Simulation summary

| compound | space group | system | theory | remark | result |
|---|---|---|---|---|---|
| amorphous mixed oxide of indium, gallium and zinc in the atomic proportions 3:1:2 | - | O atom (bonded to 3 In; 2.48 Å from the defect) at an O vacancy (charge +2; the missing O was bonded to 3 In and 1 Zn; nearest metals In at 2.4 Å, In at 2.4 Å, In at 2.4 Å, Zn at 2.9 Å and In at 3.2 Å) | r2SCAN | such values missed their lab check; a learned potential made the glass | NQCC C_Q for ¹⁷O 6.58 MHz; EFG asymmetry parameter η 0.23 |
| clean Co(0001) | - | ordered monolayer of the phosphonic acid C6H7O3P (R-PO(OH)2 → RPO3* + H2, R = phenyl), 3.81 molecules per nm², 2 per cell | optB88-vdW on rev-vdW-DF2 geometries | not checked against measurements; noisy by about 0.05 eV | work function of the bare surface 5.24 eV |
| gas-phase dissociation Rh(Me-amd)2⁻ → Rh(Me-amd)⁻ + Me-amd | - | Me-amd: N,N'-dimethylacetamidinato | ωB97M-V//ωB97X-D3(BJ) | not checked against measurements; a ground state's spin is unsure | dissociation energy at 0 K 4.18 eV |
| AlN, layered hexagonal, buckling suppressed by constraint, cation-site dopants Ca (33.3%) and Ta (16.7%) | - | stress-free, one quasi-random Al24Ca16Ta8N48 cell | PBEsol | not checked against measurements | unit-cell dimension a 3.641 Å; c lattice parameter 4.359 Å |
| zinc-blende gallium phosphide | - | As interstitial defect | r2SCAN | - | distance between As and its nearest neighbor P in the +3 charge state 2.41 Å; distance between As and its nearest neighbor Ga in the 0 charge state 2.30 Å; distance between As and its nearest neighbor Ga in the -1 charge state 2.27 Å; distance between As and its nearest neighbor Ga in the -3 charge state 2.31 Å |
| platinum silicide | Pnma | substrate-free layer, 1.08 nm thick, parallel to the (010) plane, 6 atomic layers, 300 K, current along [100] | PBEsol + non-self-consistent spin-orbit coupling on rescaled r2SCAN geometries | not checked against measurements | conductance per unit width in the ballistic limit 5.67 G₀/nm; ballistic electrical conductance divided by cross-section area 0.407 ×10¹⁵ S/m²; ballistic conductance per unit area normalised by its bulk value 0.903; ratio of electrical conductivity to that of the bulk for a common constant relaxation time 0.528 |
| HF-induced splitting of Si(OSiH3)(OH)2-OSiH3 (SiO2 model cluster) at its Si–O bond under aqueous conditions | - | 4 further explicit waters, etchant at 1 mol/L, associative path | r2SCAN-D4/SMD//B3LYP-D4 | this method missed its lab check | free energy of the pre-reaction complex with respect to the isolated reactants at 25 °C 11.2 kJ mol⁻¹; Gibbs free energy change at 25 °C from the separated reactants to transition state 1 (Si-F bond-forming step) 50.0 kJ mol⁻¹; G(first intermediate, adduct) − G(separated reactants) at 25 °C 33.3 kJ mol⁻¹; G_rel of intermediate 2 (adduct, 25 °C, reference: reactants at infinite separation) 40.7 kJ mol⁻¹; Int3 adduct free energy vs. free reactants (25 °C) 40.0 kJ mol⁻¹; Gibbs free energy of the product complex relative to the separated reactants at 25 °C 11.6 kJ mol⁻¹ |
| Mn_Ti substitutional defect at the 180° DW on (100) in tetragonal PbTiO3 | - | with a and b clamped to SrTiO3, charge 0, defect at (0.5, 0.5, 0.5) of the non-polar parent's cell, one defect per 65 Å² of wall | LDA on r2SCAN+rVV10 geometries | not checked against measurements | defect–domain-wall binding energy (positive = attractive) 0.112 eV; unsigned energy difference of the defect between the two domains 0.001 eV |
| ligand-exchange equilibrium [MoO2(OH)2(H2O)] + C6H6O3 ⇌ [MoO2(C6H5O3)(OH)(H2O)] + H2O in water | - | ligand, in any protonation state: maltolate | PBE0-D3(BJ)/SMD//B3LYP-D4 with no outer waters | not checked against measurements, and ωB97M-V/SMD's mean absolute error on binding constants is 8.1 log units | log K value for the reaction at 25 °C 5.6 |
| bare C54-TiSi2(001) | - | reaction Hf(NMe2)4 → C8H23HfN4* + H* (by C-H scission; Hf(NMe2)4 = tetrakis(dimethylamido)hafnium), 1.57 nm² cell, gas at 10 Pa | transition-state theory on optB88-vdW//r2SCAN+rVV10 | r2SCAN+rVV10 missed its lab check on sticking probabilities; assumes that the H is carried off; the slab has a lower form; with estimated vibrations | common logarithm of the net per-site reaction rate in s⁻¹ at 150 °C, competition from other reactions ignored 1.0; common logarithm of the net per-site reaction rate in s⁻¹ at 250 °C, competition from other reactions ignored 3.2; common logarithm of the net per-site reaction rate in s⁻¹ at 350 °C, competition from other reactions ignored 4.0; common logarithm of the net per-site reaction rate in s⁻¹ at 450 °C, competition from other reactions ignored 4.0 |
| hydroxylated monoclinic HfO2(-111) slab carrying 2.3 bridging and 2.3 terminal OH groups per square nanometer | - | band of the rock of CH3 bonded to Si (mixed with the antisymmetric Si-C stretch of CH3 bonded to Si; the 3rd highest in wavenumber of 3 such; 3 modes per cell) at the reacting site after the step O-H* + SiMe3(NMe2) → O-SiMe3* + HNMe2, 1.3 nm² cell | PBEsol | not checked against measurements; the product may have lower forms; rough, from few k-points | absolute IR intensity A per cell (E ∥ surface, both directions summed) 12 km/mol |
| cleavage of hydrogen from surface-bound CH3NH2, with CH2NH2 and H both staying adsorbed, on θ-CuAl2(001) terminated by aluminum | - | - | rev-vdW-DF2 | this method missed its lab check | transition-state energy relative to the adsorbed reactant 1.56 eV; energy of the activated complex relative to the reactant in the gas phase 0.44 eV |
| the reaction CH3C(CH2)(O)C(CH2)CH2* + O* → CH3C(CH2)(O)C(CH)CH2* + OH* on Ru(10-11) | - | - | r2SCAN+rVV10//rev-vdW-DF2 | the same calculation in rev-vdW-DF2 missed its lab check | activation energy Ea (reference: reactants adsorbed separately) 1.67 eV |
| the aqueous conversion of [WO2Cl(OH)(H2O)2] (distorted octahedral, singlet) to [WO2Cl(OH)(H2O)] (trigonal bipyramidal, singlet) | - | balanced by liquid water | LC-ωPBE-D3(BJ)/SMD//B3LYP-D4 with no outer waters | not checked against measurements | standard Gibbs free energy change at 25 °C 18.5 kJ mol⁻¹ |
| an α-In2Se3-type monolayer of In2Se3 | - | at +2% biaxial strain, uniform polarization reversal at fixed lattice | r2SCAN+rVV10 | not checked against measurements | switching barrier 60.64 meV per 5-atom cell |
| V2N | P-31m | Cu migration by the interstitial mechanism | r2SCAN | not checked against measurements | in-plane migration barrier, (001) plane 1.26 eV; migration barrier in all three dimensions 2.19 eV; dissolution energy of Cu at the rate-limiting saddle point (reference: bulk copper) 6.08 eV |
| the gas-phase ion-pair formation e⁻ + CFCl → CCl⁺ + F⁻ + e⁻ | - | - | ωB97M-V//ωB97X-D3(BJ) | not checked against measurements | thermochemical threshold Eth(0 K) 10.48 eV |
| Cs5Hg19 | I4/m | r2SCAN structure | HSE06 | - | a-axis ρ₀λ figure of merit in the constant-mean-free-path approximation 38.9 ×10⁻¹⁶ Ω m²; resistivity–mean free path product for transport along c, constant-λ approximation 77.7 ×10⁻¹⁶ Ω m²; resistivity × mean free path (constant MFP, based on direction-averaged conductivity) 46.7 ×10⁻¹⁶ Ω m² |
| t-Hf0.5Zr0.5O2 (112) slab in vacuum (P42/nmc, 8 cation layers) | - | indexed on a 3.6 × 3.6 × 5.2 Å cell, Hf and Zr in alternate planes, with 1 HF taken up on each face per 37 Å² cell | one-shot HSE06 on r2SCAN+rVV10 orbitals and geometries | not checked against measurements; it may have no barrier to the lower form; sensitive to the arrangement of H; only metastable; the k-mesh can miss a band edge | EA (bulk band edge, higher-vacuum-level surface) 3.40 eV; depth of the bulk conduction band minimum below vacuum on the lower-vacuum-level side 3.30 eV |
| initially bare α-Al2O3(0001), after adsorbing 10.2 HBr per nm² | - | 1.37 nm² cell | r2SCAN+rVV10 | a rebuilt layer, which a real surface needn't reach | average Bader charge, before surface modification, on surface O atoms that receive 1 added H -1.71 e; ⟨q_Bader⟩ after modification, surface O coordinated by 1 added H -1.55 e; mean O–Al back-bond length before modification, for back bonds that stay intact, surface O bonded to 1 of the added H 1.843 Å; mean d(O–Al) of intact back bonds, post-modification, surface O with 1 added H 1.932 Å |
| the gas-phase dissociative electron attachment e⁻ + BMe3(PH3) → BMe2(PH3) + CH3⁻ | - | - | r2SCAN-D4//ωB97X-D3(BJ) | not checked against measurements | thermochemical threshold Eth(0 K) 3.28 eV |
| the gas-phase dissociative electron attachment e⁻ + AlH3(thf) → AlH2(thf)⁻ (as loosely held pieces) + H | - | thf: tetrahydrofuran | PBE0-D3(BJ)//ωB97X-D3(BJ) | not checked against measurements | thermochemical threshold Eth(0 K) 3.14 eV |
| clean Si(001)-2x1 with its in-plane lattice constant changed by −3.0% | - | reaction P (adatom) + Si (top layer) → P (top layer) + Si (adatom) (an adatom's exchange into the top layer), 2.22 nm² cell | r2SCAN+rVV10 | not checked against measurements | activation energy 1.12 eV; ΔE‡_rev 0.69 eV |
| gaseous HfH2Cl | - | name: chlorodihydridohafnium | ωB97M-V//ωB97X-D3(BJ) | spin-contaminated | anion energy change on optimisation from the neutral molecule's geometry -0.09 eV |
| AlN(10-10) with 1 ML NH2 atop surface Al and 1 ML H atop surface N (one per site) | - | band of the rock of NH2 bonded to Al (mixed with the Al-N stretch of NH2 bonded to Al; 4 modes per cell) at the reacting site before the step N-H* + Hf(NMe2)4 → N-Hf(NMe2)3* + HNMe2, 0.9 nm² cell | rev-vdW-DF2 | not checked against measurements; less sure, as it couples to atoms that were held | IIR per cell (E ⊥ surface) 58 km/mol |
| a-TiO2 with a surface OH coverage of 4.1 per nm² | - | reaction [C5H13O2Si]* + Ru(tmm)(CO)3 → [C5H13O2Si]Ru(tmm)(CO)2* + CO (Ru(tmm)(CO)3 = tricarbonyl(trimethylenemethane)ruthenium) at a full inhibitor layer of trimethoxy(propyl)silane (bound by Si(nPr)(OMe)3 + H* → SiC5H13O2* + CH4O; 2.0 per nm²), 1.46 nm² cell | optB88-vdW//r2SCAN+rVV10 | not checked against measurements; an unconfirmed saddle; one patch of a glass that a learned potential made | ETS relative to the separated reactants 0.75 eV; ΔE‡ (from the adsorbed state) 1.62 eV |
| two-atom system of uncharged H and Kr in free space | - | lowest electronic state found, head-on collision, by centre-of-mass energy | scalar-relativistic Hartree-Fock | not checked against measurements | apsis of the collision at 1000 eV 0.1728 Å; apsis of the collision at 3000 eV 0.0903 Å |
| PSb3Zr5 | P6_3/mcm | - | r2SCAN | - | length of lattice vector a 8.518 Å; unit-cell parameter c 6.021 Å |
| diamond cubic silicon | - | defect pair of Pt on a lattice site and a C interstitial defect, charge -1, spin 1/2, about Cs symmetry, nucleus: Si with 1 C at 1.87 Å, 3 Si at 2.30 to 2.51 Å and 1 Pt at 2.40 Å, 1.87 Å from the atom with the most spin, mean of 2 alike | HSE06 | the isotropic part lacks core polarization | weakest principal silicon-29 hyperfine coupling 26.7 MHz; median-magnitude eigenvalue of A(²⁹Si) 28.8 MHz; largest-magnitude principal component of A(²⁹Si) 29.1 MHz |
| amorphous mixed oxide of indium, gallium and zinc in the atomic proportions 1:3:2 | - | O atom (bonded to 2 In and 1 Ga; 3.79 Å from the defect) at interstitial H (charge -1; as a hydroxyl; nearest metals Ga at 2.4 Å, Ga at 2.4 Å, In at 2.6 Å, In at 2.6 Å and Ga at 3.0 Å) | HSE06 on r2SCAN geometries | such values missed their lab check; a learned potential made the glass; it may ionize in a larger cell; metals trap two of the electrons, and in HSE06 such forms are almost never as stable as charge +1 | NQCC C_Q for ¹⁷O 4.57 MHz |
| c-ZrO2 (100) slab in vacuum (Fm-3m, 4 cation layers) | - | bare | r2SCAN+rVV10 | not checked against measurements; the film left that phase as it relaxed, and what it became depends on the search; the k-mesh can miss a band edge | energy from the valence band maximum to the vacuum level (average of both surfaces) 7.61 eV; mean of the top- and bottom-surface EAs 3.66 eV; theoretical electronic band gap (counting any surface states) 3.95 eV |
| B-tantalum pentoxide | - | Cu substituting for Ta | r2SCAN with HSE06 band edges | such peaks were too low in GaN; this method missed its lab check on levels | peak photon energy emitted if electron capture by the -2 charge state is radiative 1.58 eV |